Ag2La3Zn2 in Immm was studied in r2SCAN, where its average volume of lanthanum atoms by Bader partitioning equals 26.4 Å³, its average volume of silver atoms by Bader partitioning equals 29.3 Å³ and its average volume of zinc atoms by Bader partitioning equals 21.7 Å³.
GaGe5Mn6Zr in P-6m2 was studied in r2SCAN, where its average volume of zirconium atoms by Bader partitioning equals 14.3 Å³, its average volume of manganese atoms by Bader partitioning equals 11.6 Å³, its average volume of gallium atoms by Bader partitioning equals 15.7 Å³ and its average volume of germanium atoms by Bader partitioning equals 17.0 Å³.
Within r²SCAN+rVV10, AuIn2Te in R-3m is found to have an average volume of gold atoms by Bader partitioning of 27.2 Å³, an average volume of indium atoms by Bader partitioning of 20.6 Å³ and an average volume of tellurium atoms by Bader partitioning of 34.7 Å³.
K3VCl7 in Cm was studied in r²SCAN+U+rVV10, where its average volume of potassium atoms by Bader partitioning equals 21.8 Å³, its average volume of vanadium atoms by Bader partitioning equals 8.3 Å³ and its average volume of chlorine atoms by Bader partitioning equals 31.2 Å³.
Ba3S6UZr in R-3c was studied in r²SCAN+rVV10, where its average volume of barium atoms by Bader partitioning equals 26.4 Å³, its average volume of uranium atoms by Bader partitioning equals 23.4 Å³, its average volume of zirconium atoms by Bader partitioning equals 13.1 Å³ and its average volume of sulfur atoms by Bader partitioning equals 29.7 Å³.
KNaNbBr6 in P-31c was studied in r²SCAN+rVV10, where its average volume of potassium atoms by Bader partitioning equals 21.9 Å³, its average volume of sodium atoms by Bader partitioning equals 9.5 Å³, its average volume of niobium atoms by Bader partitioning equals 13.4 Å³ and its average volume of bromine atoms by Bader partitioning equals 41.2 Å³.
Lu2O5Ti in Pnma was studied in r2SCAN, where its average volume of lutetium atoms by Bader partitioning equals 11.9 Å³, its average volume of titanium atoms by Bader partitioning equals 7.6 Å³ and its average volume of oxygen atoms by Bader partitioning equals 14.2 Å³.
Within r2SCAN, GaNiZn in Amm2 is found to have an average volume of nickel atoms by Bader partitioning of 13.0 Å³, an average volume of zinc atoms by Bader partitioning of 14.7 Å³ and an average volume of gallium atoms by Bader partitioning of 16.6 Å³.